Calculated properties

formula  case  method  remark  log10(r_net / s⁻¹) per site at 150 °C, competing reactions neglected  log10(r_net / s⁻¹) per site at 250 °C, competing reactions neglected  log10(r_net / s⁻¹) per site at 350 °C, competing reactions neglected  log10(r_net / s⁻¹) per site at 450 °C, competing reactions neglected
methylated amorphous SiO2 (a model of SiOCH), with 2.8 Si-CH3 and 1.4 OH per nm², carrying the product of O-H* + Ru(dmbd)(CO)3 → O-Ru(CO)3(dmbd·H)*  reaction Ru(CO)3(dmbd·H)* + H2 → RuH(CO)3(dmbd·H)* + H* (with that H on an atom that held the fragment), A = 1.45 nm², P = 10 Pa  transition-state theory on r²SCAN+rVV10  not checked against measurements; one patch of a glass that a learned potential made; the product can fall back, so it assumes a further step that takes 1 s; the slab may have a lower form; with estimated vibrations  -15.8  -14.7  -14.0  -13.5